{"compound": "B₅C₂N₅", "space_group": "Cm", "system": "(130) surface plane", "method": "r2SCAN", "γ_surf [J m-2]": 2.6}
{"compound": "GaZr₄N₃", "space_group": "P6₃/mmc", "system": "(101̄3) surface plane", "method": "r2SCAN", "γ_surf [J m-2]": 2.1}
{"compound": "Bi₂NiO₄", "space_group": "P4/ncc", "method": "r2SCAN", "crystal density [g cm⁻³]": 8.79, "formation energy with respect to competing phases [meV/atom]": 18, "atomization energy per atom [eV/atom]": 4.15}
{"compound": "Rh", "space_group": "C2/m", "method": "r2SCAN", "formation energy from the elements [eV/atom]": 0.1}
{"compound": "Ti₃NbO₆", "space_group": "R3", "method": "r2SCAN", "formation energy from the elements [eV/atom]": -3.0}
{"compound": "inverse spinel Zn₂SnO₄", "space_group": "P4₁22", "method": "r2SCAN+rVV10", "crystal density [g cm⁻³]": 6.48, "formation energy with respect to competing phases [meV/atom]": 3, "atomization energy per atom [eV/atom]": 4.39, "experiment": "Zn2SnO4 (spinel, Fd-3m): density = 6.393 g/cm³ (X-ray density)"}
{"compound": "Ni(BF₄)F", "space_group": "Pnma", "system": "(011) surface plane", "method": "r2SCAN+U+rVV10", "γ_surf [J m-2]": 0.4}
{"compound": "Ni₄Mn₃ScTi₈O₂₄", "space_group": "R3", "method": "r2SCAN", "volume per atom [Å^3/atom]": 10}
{"compound": "B3S3F3", "space_group": "P63/m", "method": "optB86b-vdW", "theoretical band gap Eg [eV]": 3.9}
{"compound": "Ru₂AlSi₂", "space_group": "P4/mmm", "system": "(110) surface plane", "method": "r2SCAN", "work function φ [eV]": 4.8}
{"compound": "LaAcN₂", "space_group": "Cm", "method": "r2SCAN+rVV10", "volume per atom [Å^3/atom]": 20}
{"compound": "Nb₅C₆", "space_group": "Cmmm", "method": "r2SCAN", "total magnetic moment per atom [μB per atom]": 0.0}
{"compound": "HfSi₅N₈", "space_group": "C2/m", "method": "r2SCAN", "crystal density [g cm⁻³]": 4.60, "formation energy with respect to competing phases [meV/atom]": 60, "atomization energy per atom [eV/atom]": 6.18}
{"compound": "Sm5TlSi2", "space_group": "I4/mcm", "method": "r2SCAN+rVV10", "bulk elastic modulus [GPa]": 60}
{"compound": "Ta₄₈AuGe₁₅", "space_group": "P1", "method": "r2SCAN", "crystal density [g cm⁻³]": 14.94, "formation energy with respect to competing phases [meV/atom]": 15, "atomization energy per atom [eV/atom]": 7.23, "density of states at the Fermi energy [per eV per atom]": 0.53}
{"compound": "SnSe₂", "space_group": "Pnma", "method": "the study of doping limits (r2SCAN+rVV10, against HSE06's band edges)", "p-type Fermi level limit above Ev [eV]": 0.35, "n-type pinning energy below the CBM [eV]": -0.70}